Calculated properties

GGA-PBEsol run on NaLiZnTe2 (space group P3m1) finished: formation energy per atom = -0.74 eV atom⁻¹
HSE run on Pt2CuLi (space group Pmmm) finished: formation energy per atom = -0.36 eV atom⁻¹
MS1 run on CaAlIn5 (space group P4/mmm) (remark: doubtful: it includes the strain energy of another functional's geometry) finished: formation energy per atom = -0.19 eV atom⁻¹
MACE-MPA-0 (machine-learned potential) run on BaTiP2O8 (space group P-3m1) finished: formation energy per atom = -2.89 eV atom⁻¹
PBEsol+SOC run on Pt2CdZn (space group P4/mmm) finished: formation energy per atom = -0.41 eV atom⁻¹
HSE run on CsRb2TlCl4 (space group P2/m) finished: formation energy per atom = -1.80 eV atom⁻¹
HSE run on Nb3Zn (space group Pm-3n) finished: formation energy per atom = 0.00 eV atom⁻¹
rSCAN run on Sr2Ni2Ru2Si3Ge (space group C2) (remark: doubtful: it includes the strain energy of another functional's geometry) finished: formation energy per atom = -0.61 eV atom⁻¹
optB88-vdW run on Pt5Au (space group P4/mmm) finished: formation energy per atom = 0.02 eV atom⁻¹
OFR2 run on ZrGe (space group P6_3/mmc) finished: formation energy per atom = -0.65 eV atom⁻¹
r²SCAN run on Ga3Al4As7 (space group I-4m2) finished: formation energy per atom = -0.56 eV atom⁻¹
LDA run on CdHOF (space group Pmn2_1) finished: formation energy per atom = -1.89 eV atom⁻¹
HSE run on GaAlPN (space group Pmm2) (remark: doubtful: it includes the strain energy of another functional's geometry) finished: formation energy per atom = -0.56 eV atom⁻¹
r²SCAN run on In2AlNAs2 (space group P3m1) finished: formation energy per atom = -0.20 eV atom⁻¹
optB88-vdW run on Ti3GeN2 (space group P6_3/mmc) (remark: doubtful: it includes the strain energy of another functional's geometry) finished: formation energy per atom = -1.54 eV atom⁻¹
SCAN run on TlBiF4 (space group P4/mmm) finished: formation energy per atom = -2.27 eV atom⁻¹